crystal	space group	case	functional	remark	result
NbZrHf$_{4}$N$_{6}$	P3m1	neutral missing Hf atom (site 4 of 4), 36 atoms per supercell	PBE	-	density of states within about 0.4 eV of the Fermi level 0.274 states/eV per atom
(100)-oriented NiK$_{2}$As$_{2}$ surface	Cmcm	slab thickness = 12.8 Å	PBE	-	work function 1.9 eV
Al$_{3}$GaIn$_{2}$Sb$_{6}$	C2	-	r2SCAN	doubtful: it includes the strain energy of another functional's geometry	energy of mixing from GaAlSb2 and InAlSb2 in the P-4m2 structure 1.477 meV/atom
(11$\bar{2}$0)-oriented In$_{5}$P$_{3}$AsSb surface	R3m	slab thickness = 4.3 Å	PET-MAD-S 1.6 (machine-learned potential)	-	surface energy 0.5 J/m²
W$_{3}$Hf$_{3}$C$_{5}$	Cm	-	PET-OMat-S (machine-learned potential)	-	formation energy -0.5 eV per atom
zinc-blende CdS	F$\bar{4}$3m	Se on the S site, substituted fraction x = 1/16	PET-OMAD-S (machine-learned potential)	-	substitution energy 0.2 eV
WSSe	Pm	-	PBE+D3(BJ)	-	lattice constant a 5.567 Å; lattice constant b 3.216 Å; lattice constant c 12.49 Å; density 8.756 g/cm³; mean distance to the nearest neighbour 2.449 Å; β of the conventional cell 90.00 °
indium gallium aluminum oxide (In2GaAlO6)	Cm	-	PBE	doubtful	hole mass (harmonic mean over directions) 3.572 m_e